Compound	Space group	Functional	Result
Co₂Ni₄Cu	#166	DFT-r2SCAN	log moment slope with log volume 0.61; hydrostatic bulk modulus 209 GPa
LaOsO₅	#15	DFT-r2SCAN	energy above hull 71 meV/atom; cohesive energy 5.76 eV/atom; density 6.34 g/cm³; formation energy with spin-orbit coupling -2.010 eV/atom
C₁₈H₄₈GeSi₄	#146	r²SCAN+rVV10	shear modulus 5.4 GPa; Young's modulus 13.8 GPa; Poisson ratio 0.28; density 1.19 g/cm³; hydrostatic bulk modulus 10.2 GPa; universal anisotropy index 0.96
Rh2Pt9Au	P4/mmm	DFT-r2SCAN	volume 15 Å³/atom